When Ge5 N8 Si1 (space group I-4) (+1% biaxial strain in the (001) plane) is calculated with PBE+D3(BJ), the theoretical direct gap Eg,dir is 2.068 eV.
We ran HSE on pyrite-type PtAs2 and found that its theoretical direct gap Eg,dir is 1.495 eV.
When Cd3Hg3Be5ZnS12 (space group P31m) is calculated with HSE06@PBE, the theoretical direct gap Eg,dir is 1.777 eV.
When Hf2 S3 Se1 (space group P3m1) (at 4 GPa) is calculated with GW (G0W0@PBE), the theoretical direct gap Eg,dir is 2.057 eV.